At the HSE12 level, cubic NbRu2Li (Fm-3m, cubic) (using the NbRu2Zn cell parameters) shows a theoretical band gap of 0.0 eV.
According to DFT-r2SCAN, tetragonal MgLa2Li3Al4 (P-4m2, tetragonal) has a density of 3.180 g/cc, an average nearest-neighbour interatomic distance of 2.817 angstrom, a lattice parameter along the a axis of 4.339 angstrom, a unit-cell edge length c of 11.95 angstrom and a mean first-shell distance ⟨R⟩ for the Li site of 2.694 angstrom.